With r²SCAN+rVV10//rev-vdW-DF2, we obtain for the reaction Ru(EtCp)(dmpd)* + H* → Ru(dmpd)* + EtCpH* on Ru(0001) precovered with 10.1 H per nm² (1.59 nm² cell, EtCpH: 1-ethylcyclopentadiene, dmpd: 2,4-dimethylpentadienyl) (remark: the same calculation in rev-vdW-DF2 missed its lab check on clean surfaces' barriers; the search may have missed a lower arrangement of the layer; the clean surface's value is doubtful; only an estimate, as no saddle converged; the clean surface's cell may differ in width; it binds differently on the clean surface) an energy of the transition state less that on the clean surface, both relative to the gas of 1.13 eV.
Calculations on the reaction MoH2Cp2* → MoHCp2* + H* on Mo(110) precovered with 1.1 (Cp) per nm² (supercell area of 1.75 nm²) with rev-vdW-DF2 (remark: this method missed its lab check on clean surfaces' barriers; the barrier may be far too high, as the path may not begin at the reactant's lowest pose; only an estimate, as no saddle converged; the clean surface's value is doubtful) yield an energy of the transition state less that on the clean surface, both relative to the gas of 0.27 eV.
Calculations on the reaction Rh(acac)(cod)* → Rh(cod)* + acac* on Rh(111) precovered with 5.1 H per nm² (1.57 nm² cell, acac: acetylacetonate, cod: 1,5-cyclooctadiene) with rev-vdW-DF2 (remark: this method missed its lab check on clean surfaces' barriers; DFT didn't follow the whole path; an earlier saddle may be higher; the clean surface's value is doubtful) yield an energy of the transition state less that on the clean surface, both relative to the gas of 0.08 eV.